Si at the Σ5 (210)[001] symmetric tilt grain boundary in fcc Rh (substituting for Rh, 6.19 solute atoms per nm²) was studied in r2SCAN meta-GGA (remark: the solute changed the boundary's structure), where its minimum Si-Rh distance equals 2.34 Å, its Bader charge of the Si solute equals 1.05 e and its segregation-induced normal expansion of the grain boundary, relative to the undecorated boundary equals -0.33 Å.